Calculated properties

r²SCAN run on 4H-silicon carbide [P6₃mc], Si(C)-Si(C) complex finished: lowest calculated energy vs. the NN pair (charge 0, separation 4.35 Å) = 0.11 eV, lowest calculated energy vs. the NN pair (charge 0, separation 4.36 Å) = 0.04 eV
r²SCAN run on monoclinic gallium oxide, Ge(Ga)-Si(Ga) complex finished: lowest calculated energy vs. the NN pair (charge +2, separation 4.34 Å) = -0.12 eV
r²SCAN run on zinc-blende GaAs [F-43m], Mg on Ga's site next to O on As's site finished: lowest calculated energy vs. the NN pair (charge 0, separation 4.7 Å) = 1.10 eV
r²SCAN run on IGZO [P2/m], Al(Ga)-F(O) complex, atomically ordered alloy finished: lowest calculated energy vs. the NN pair (charge +1, separation 3.83 Å) = 0.09 eV, lowest calculated energy vs. the NN pair (charge +1, separation 4.61 Å) = 0.07 eV, lowest calculated energy vs. the NN pair (charge +1, separation 4.78 Å) = 0.09 eV